Simulation summary

* monoclinic AgZn2O4B in P21/c: HSE06 calculated Eg (direct) 2.70 eV, calculated band-gap energy (incl. SOC) 2.65 eV
* orthorhombic MgSiN2: r2SCAN+rVV10 theoretical density 3.17 g cm⁻³, energy above the convex hull of competing phases -216 meV per atom, cohesive energy (E_coh) 5.48 eV per atom; vs lab value: density = 3.12 g/cm³ (X-ray density, X-ray powder diffraction)